DFT results

monoclinic HfO2 (space group P21/c), Si on Hf's site next to a vacancy of O, on the O site with 3 Hf neighbours at a mean 2.08 Å, net spin 0 μB at charge +2 and 1 μB at charge +1
functional: r²SCAN
remark: one charge is never the lowest (negative U); such barriers missed their lab check, and real ones can be far lower
classical capture barrier from the configuration-coordinate curves (electron capture at charge +2): 0.00 eV
Marcus capture barrier (electron capture at charge +2): 0.00 eV

amorphous In-Zn-O with In:Zn = 1:1, Zn atom (bonded to 4 O; 3.10 Å from the defect) at interstitial H (charge -1; as H on metal; nearest metals In at 1.8 Å, Zn at 2.6 Å, In at 3.1 Å, Zn at 3.1 Å and Zn at 3.1 Å)
functional: r²SCAN
remark: not checked against measurements; a learned potential made the glass; usually not the lowest form at this charge; without the cell's charged background, about 0.2 eV higher per unit of positive charge; with the core hole its sign may differ
initial-state Zn 1s binding-energy shift (relative to its element's mean in the defect-free film): -0.25 eV
initial-state Zn 1s binding-energy shift (relative to the same atom without the defect): -0.01 eV

hafnon (HfSiO₄), Ti substitutional on Hf (Ti(Hf)), charge -2, spin 1, about Cs symmetry, nucleus: O with 1 Si at 1.60 Å, 1 Hf at 2.15 Å and 1 Ti at 2.19 Å, 2.19 Å from the atom with the most spin, mean of 2 alike
functional: DD-PBE0 on HSE06 geometries
isotropic ¹⁷O hyperfine coupling a: 1.51 MHz
axial ¹⁷O hyperfine coupling b (A∥ = a + 2b): 0.46 MHz
quadrupole coupling eQVzz/h of ¹⁷O: -2.82 MHz
net spin on the atom (in its Voronoi cell): 0.025 electrons

the reaction HI* → H* + I* on Rh(111) precovered with 1.9 (MeCp) per nm², 1.57 nm² cell
functional: optB88-vdW//rev-vdW-DF2
remark: the same calculation in rev-vdW-DF2 missed its lab check on clean surfaces' barriers; the saddle is mainly another motion than the bond's breaking
reverse activation barrier from the separately adsorbed products: 2.04 eV

Mo(CO)₆(ads) on Si-terminated t-MoSi₂(112) (I precoverage = 4.8 nm⁻²), periodic surface cell of 1.65 square nanometres
functional: RPBE//rev-vdW-DF2
remark: the same calculation in rev-vdW-DF2 missed its lab check on clean surfaces
adsorption energy (negative if bound): 0.67 eV

h-BN, C–Si defect pair (C(N)–Si(B)), at the measured lattice, charge +1, spin 1/2, about Cs symmetry, nucleus: C with 2 B at 1.51 Å and 1 Si at 1.74 Å, part of the defect and with the most spin
functional: HSE06
principal ¹³C hyperfine value (smallest in size): -19.3 MHz
principal ¹³C hyperfine value (middle in size): -20.0 MHz
principal ¹³C hyperfine value (largest in size): 159 MHz
core-polarization part of the isotropic ¹³C hyperfine coupling: -67.0 MHz

reaction cyclo[CCHCHCHCH]* → CHCHCHCHC* on Si-terminated HfSi(210) (axes b < c < a)
functional: rev-vdW-DF2
remark: not checked against measurements
reaction energy (each species adsorbed separately): 0.33 eV

V_O with 2 N substituting for 2 adjacent O, near the amorphous ZrO₂/amorphous Al₂O₃ interface, 0.1 Å from interface 1 on the amorphous Al₂O₃ side
functional: HISS
remark: one site in one model; a metastable level in HSE06; involves a charge at which two N have bonded as N2 or its anion; a nearby site is lower; a lower state of another sort isn't counted; includes a wider rearrangement of the stack; the same calculation in HSE06 missed its lab check
transition level above valence band of amorphous ZrO2 (+5/+4): 2.71 eV